First-principles data

When La2Ag2Sn (space group P4/mbm) is calculated with r2SCAN, the electrons per atom (filled shells, Sn 5s) is 1.5, the band centre from the Fermi level (filled shells, Sn 5s) is -7.21 eV, the electrons per atom (filled shells, Sn 5p) is 3.1 and the band centre from the Fermi level (filled shells, Sn 5p) is -1.85 eV.
When C8H16CuN6O7 (space group P-1) is calculated with r2SCAN+rVV10, the electrons per atom (filled shells, N 2p) is 3.7, the band centre from the valence band top (filled shells, N 2p) is -5.73 eV, the electrons per atom (filled shells, H 1s) is 0.5 and the band centre from the valence band top (filled shells, H 1s) is -7.49 eV.
When TaW2Se2S4 (space group P3m1) is calculated with r2SCAN+rVV10, the electrons per atom (filled shells, S 3p) is 4.3 and the band centre from the Fermi level (filled shells, S 3p) is -4.28 eV.
When TiNbGe2Sb2 (space group P4mm) is calculated with r2SCAN, the electrons per atom (filled shells, Ge 4p) is 2.8, the band centre from the Fermi level (filled shells, Ge 4p) is -3.76 eV, the electrons per atom (filled shells, Sb 5s) is 1.6, the band centre from the Fermi level (filled shells, Sb 5s) is -9.54 eV, the electrons per atom (filled shells, Sb 5p) is 3.4 and the band centre from the Fermi level (filled shells, Sb 5p) is -3.26 eV.